Computed values

compound & case & theory & remark & log10 of the net rate per site in s⁻¹, ignoring competing reactions (150 °C) & log10 of the net rate per site in s⁻¹, ignoring competing reactions (250 °C) & log10 of the net rate per site in s⁻¹, ignoring competing reactions (350 °C) \\
\hline
W (110), bare & reaction [C2H3O2]* + Ru(tmm)(CO)3 → [C2H3O2]Ru(tmm)(CO)2* + CO (Ru(tmm)(CO)3 = tricarbonyl(trimethylenemethane)ruthenium) at a full inhibitor layer of acetic acid (bound by AcOH → C2H3O2* + ½ H2; 7.4 per nm²), less one molecule per cell,, lateral cell area 1.48 nm², under 10 Pa of gas & transition-state theory on r²SCAN+rVV10 & not checked against measurements; a lower path may exist; an unconfirmed saddle; with estimated vibrations & -26.1 & -21.8 & -18.8 \\